First-principles data

At the DFT (r2SCAN) level, BaIn4La5 (P4/mmm) shows an electrons per atom (filled shells, Ba 5p) of 5.9, a band centre from the Fermi level (filled shells, Ba 5p) of -14.22 eV, an electrons per atom (filled shells, La 5d) of 2.2, a band centre from the Fermi level (filled shells, La 5d) of -1.45 eV, an electrons per atom (filled shells, La 4f) of 0.1 and a band centre from the Fermi level (filled shells, La 4f) of -0.90 eV. According to DFT (r2SCAN), Kurrol's salt (NaPO3) (P21/c) has an electrons per atom (filled shells, P 3p) of 1.2, a band centre from the valence band top (filled shells, P 3p) of -5.37 eV, an electrons per atom (filled shells, O 2p) of 5.0 and a band centre from the valence band top (filled shells, O 2p) of -2.59 eV.